Rb₂CaThTe₄ [P2/m, monoclinic] / DFT-HSE06 / calculated smallest direct gap 2.029 eV
cubic zinc(II) sulfide / DFT-PBEsol / calculated smallest direct gap 2.087 eV; vs experiment: band gap 3.68 eV (zincblende, 300 K)
Ca3MgPNI2 [Pm] / DSH / calculated smallest direct gap 2.976 eV
AgTl₂TaO₄ [Cm, monoclinic], in the KTl₂TaO₄ lattice / DFT-r2SCAN / calculated smallest direct gap 3.004 eV
lanthanum indate (LaInO₃) [P6₃/mmc, hexagonal], -3% axial strain in the [11-20] direction / DFT-HSE06 / calculated smallest direct gap 3.993 eV / strain-induced change in total energy 6.429 meV per atom / uniaxial stress (tension positive) -4.402 GPa
ordered ZnS₀.₂Se₀.₆Te₀.₂ [R3m, rhombohedral] / r2SCAN+rVV10 / calculated smallest direct gap 0.826 eV
Cs2TeCl4Br2 [I4/mmm] / DFT-r2SCAN / calculated smallest direct gap 2.801 eV
HgPSeS₂ [C2/m, monoclinic] / LMBJ / calculated smallest direct gap 1.730 eV
Sr₂ScO₃Cl [P4/nmm, tetragonal], -3% axial strain in the [110] direction / DFT-HSE06 / calculated smallest direct gap 5.628 eV
CsKNaSb [P-3m1, trigonal], -3% axial strain in the [11-20] direction / rMGGAC / calculated smallest direct gap 1.256 eV
LaGaOSe₂ [Pca2₁, orthorhombic] / DFT-HSE06 / calculated smallest direct gap 2.607 eV
Pt₂Se₂ClF₃ [P1, triclinic], in the Pt₂Te₂ClF₃ lattice / DD-r2SCANH / calculated smallest direct gap 2.968 eV
Mo3S4SeTe [Cm] / HISS / calculated smallest direct gap 1.997 eV
ordered Ga₀.₅Al₀.₅Sb [P2₁/m, monoclinic] / r2SCANh / calculated smallest direct gap 0.860 eV
BaCdLa2O5 [Immm] / TPSSh / calculated smallest direct gap 3.586 eV
Y₆MoO₁₂ [R-3, rhombohedral], +4.5% [11-20]/[1-100] shear strain / DD-RSH-CAM+SOC / calculated smallest direct gap 4.832 eV